First-principles data

Calculations on a short-circuited Mo(110)/ZrO<sub>2</sub>(001)/Mo(110) capacitor with a polar Pca2_1 film (8 cation planes thick, bcc Mo strained to fit the film, abrupt single-domain model, polarization counted from cubic fluorite, with 1 O added for each outermost cation at its top interface, polarized toward the top interface) with LDA on r2SCAN+rVV10 geometries (remark: not checked against measurements; an energy is sensitive to the k-mesh; includes any change in the interface's reconstruction) yield an energy relative to the stoichiometric interface (O<sub>2</sub> reference at 0 K, uncorrected) of -4.49 eV per O added.